Simulation summary

Compound & Space group & Case & Method & Remark & Result \\
\hline
SrYCuSe2S & Cmcm & (001) surface, ending in half a plane of SrCuS over Se, from the bulk band edges & HSE06 & - & ionization energy 5.21 eV \\
orthorhombic GeAsSe & Pnna & substitutional nitrogen on the selenium site & HSE06 & - & transition level above valence band (+1/0) 0.61 eV; transition level below conduction band (+1/0) 1.71 eV; transition level above valence band (0/-1) 0.88 eV; transition level below conduction band (0/-1) 1.43 eV \\
tetragonal MgInAlTe$_4$ & I$\bar{4}$ & aluminum-site vacancy & r2SCAN+rVV10 with HSE06 band edges & - & emission width at 300 K (electron capture at charge 0) 0.45 eV \\
delafossite CuGaO2 & R-3m & Ga vacancy, in the growth that favours it most & r2SCAN with HSE06 band edges & further charges may be stable & formation energy with Fermi level in mid gap 2.78 eV \\
orthorhombic YAlC & Cmcm & neutral aluminum-site vacancy, under aluminum-rich conditions & r2SCAN+rVV10 & - & unrelaxed formation energy 3.98 eV \\
β-Ga$_2$O$_3$ & C2/m & carbon-lithium pair (C$_\text{O}$–Li$_\text{i}$) & HSE06 & the host may rearrange around C_O–Li_i(+4) & net spin moment (charge +4) 1 μB \\
Mg3Au & P63/mmc & (10-10) surface, ending in half a plane of Mg over Mg2Au & r2SCAN & - & work function 3.28 eV \\
monoclinic ZrO$_2$ & P2$_1$/c & neutral zirconium-site vacancy, under zirconium-rich conditions & r2SCAN & - & formation energy 15.08 eV \\